* Mn2VO4 (#33): r2SCAN+U density 4.40 g cm⁻³, decomposition energy (negative if stable) 73 meV atom⁻¹
* RbC2O4F (#26): r2SCAN density 2.26 g cm⁻³, cohesive energy 5.24 eV atom⁻¹
* K2BeSnTe4 (#121): r2SCAN+rVV10 density 4.70 g cm⁻³, decomposition energy (negative if stable) 26 meV atom⁻¹, cohesive energy 3.12 eV atom⁻¹
* CaAgSb (Pnma): r2SCAN density 5.98 g cm⁻³, decomposition energy (negative if stable) 7 meV atom⁻¹, cohesive energy 3.30 eV atom⁻¹